Computed values

According to r²SCAN, NpNiSi3 in I4mm has a neptunium site moment of 3.59 μ_B and a nickel site moment of 0.06 μ_B.

At the r²SCAN level, Sc4Ti2Ge3N3 in C2/c shows a 3d orbital population per Sc atom (occupied states) of 1.7, a Sc 3d-band center vs. E$_F$ (occupied states) of -2.89 eV, a 3d orbital population per Ti atom (occupied states) of 2.7, a Ti 3d-band center vs. E$_F$ (occupied states) of -2.68 eV, a 4s orbital population per Ge atom (occupied states) of 1.5 and a Ge 4s-band center vs. E$_F$ (occupied states) of -8.81 eV.